## baddeleyite-type HfO2, rhenium substitutional on hafnium (ReHf), spin-1/2 center with charge +2 and roughly C1 symmetry
r2SCAN on HSE06 geometries results
combined contribution of all hafnium atoms to the net spin magnetisation: 0.03 electrons
combined contribution of all oxygen atoms to the net spin magnetisation: 0.24 electrons
combined contribution of all rhenium atoms to the net spin magnetisation: 0.74 electrons

## BN (F-43m), iron substitutional on boron (FeB), charge -1, spin 2, about D2d symmetry, nucleus: N with 4 B at 1.54 to 1.57 Å, 3.98 Å from the atom with the most spin, mean of 4 alike
r2SCAN on HSE06 geometries results
¹⁴N NQCC: -0.46 MHz
site spin magnetisation (Voronoi-cell integration): 0.010 electrons

## acid hydrolysis of the Si–N bond in the SiCN cluster model SiF3-NHCH3 by aqueous H3O⁺, 3 additional explicit water molecules, 1 M etchant, associative mechanism
r2SCAN-D4/SMD//B3LYP-D4 results
remark: this method missed its lab check; probably too high, as the hydronium must stay beside the bond
ΔG of the product complex vs. separated reactants (25 °C): -78.2 kJ/mol

## fluorinated monoclinic ZrO2(-111), with 18.0 F per nm², ligand transfer F* + B(CH3)3 → CH3* + BF(CH3)2, which hands CH3 to a top Zr atom (originally bonded to 5 F and 3 O), 1.33 nm² cell
r2SCAN+rVV10 results
remark: the starting site has a lower form; the surface is metastable, as it has a lower form
length of the C–Zr bond formed in the reaction, in the product geometry: 2.20 Å

## dimerized silicon (100)-(2×1) with one Si–H bond per dimer atom, reaction Si-H* + Al(OMe)3 → Si-Al(OMe)2* + MeOH (ligand exchange on a hydrogen-ended surface), lateral cell size 1.18 nm²
r2SCAN+rVV10 results
TS bond length of the new H-O bond: 1.29 Å
TS bond length of the new Al-Si bond: 2.67 Å
TS bond length of the scissile Si-H bond: 1.83 Å
TS bond length of the scissile Al-O bond: 1.80 Å
lower bound on the imaginary frequency of the transition state: 1067 1/cm

## bare zinc-blende ZnS(110), Cl atom (bonded to 3 Zn of the surface) of reacted SiCl4 (split into Cl3Si (on S and Zn) and Cl (on Zn)), 0.82 nm⁻² coverage
r2SCAN on r2SCAN+rVV10 geometries results
remark: other products may be lower
ground-state Bader charge of Cl: -0.64 e
final-state partial charge on Cl from Bader analysis, including the charge of the core hole: 0.00 e
change in adsorbate Bader electron population from the ground state to the core-hole state (overestimates electron transfer): 0.27

## Zn4 adsorbed on single-layer 1T-PtSe2, most favorable stacked or standing-up configuration
r2SCAN+rVV10 results
r_min(Zn-Zn) within the cluster: 2.42 Å
min. distance to a surface selenium atom: 2.55 Å
total Bader charge of the cluster: 1.00 e
m_s of the cluster (Hirshfeld, net): 0.0 μ_B
adhesion energy from a single-point free-cluster reference at the supported geometry (positive if bound): 2.47 eV

## amorphous InZnO_x (In/Zn = 2/1), Zn atom (bonded to 4 O; 4.00 Å from the defect) at an O vacancy (charge 0; the missing O was bonded to 4 In; nearest metals In at 1.4 Å, In at 2.0 Å, In at 2.4 Å, In at 2.8 Å and Zn at 3.7 Å)
r2SCAN results
remark: not checked against measurements; a learned potential made the glass; with the core hole its sign may differ
initial-state ΔBE(Zn 1s) vs. the Zn mean in the defect-free film: -0.08 eV
Zn 1s BE shift (initial state only, same atom, defective minus pristine): 0.14 eV